DFT results

Within DFT-r2SCAN, Pd at the Σ3 (112)[1-10] symmetric tilt grain boundary in fcc Rh (substituting for Rh 3.6 Å from the boundary plane, one solute atom per 0.71 nm²) (remark: this method missed its lab check) is found to have a segregation energy ΔE_seg from a bulk Rh substitutional site (negative if bound) of -0.05 eV.